- tetragonal TaNbSe₈I (space group I422): PBE (remark: doubtful: it includes the strain energy of another functional's geometry) formation energy referenced to the I422 phases of Ta₂Se₈I and Nb₂Se₈I 0.041 meV atom⁻¹
- orthorhombic TaTi₃Si₄ (space group Pmmm): PET-OMAD-S (machine-learned potential) bulk elastic modulus 141 GPa
- half-Heusler DyNiSb, (1 1 0) slab, film thickness 4.4 Å: PBEsol surface energy per unit area 1.18 J/m²
- rhombohedral InScGaAlO₆ (space group R3): LDA Debye characteristic temperature from elastic data 625.8 K